With r2SCAN meta-GGA, we obtain for PdRhGe2 (space group Pmc21) an electrons per atom (filled shells, Ge 4p) of 2.6 and a band centre from the Fermi level (filled shells, Ge 4p) of -3.85 eV.
With r2SCAN+rVV10 shifted to the HSE06 gap, we obtain for SnSrBr4 (space group C2/m) a refractive index at long wavelengths of 2.03, an electronic permittivity of 4.11, a refractive index at 589 nm of 2.12, a birefringence at long wavelengths of 0.087, a birefringence at 589 nm of 0.098 and a Abbe number of 15.